[GFN1-xTB (tight binding)] rhombohedral Al4NP3 (R3m): volume = 19.4 Å³ per atom
[SevenNet-l3i5 (machine-learned potential)] tetragonal BaMn2SnO6 (P4/mmm), under 6 GPa: volume = 11.8 Å³ per atom
[r2SCAN] In2GaAlP4 (R3m), at 3 GPa: volume = 22.2 Å³ per atom
[PET-OMat-S (machine-learned potential)] V6AlSiC4 (P-6m2): volume = 10.8 Å³ per atom
[PBEsol] rhombohedral ZnRuP2 (R3m), (0001) in-plane biaxial strain of +2.4%: volume = 18.8 Å³ per atom
[PBE] orthorhombic IrNi3Si8 (Cmmm): volume = 14.0 Å³ per atom
[PBE] GeTiCSn (Pmm2), +1% biaxial strain in the (001) plane: volume = 19.9 Å³ per atom
[rigid-ion Morse (force field)] Sn3GeO8 (C2/m): volume = 11.3 Å³ per atom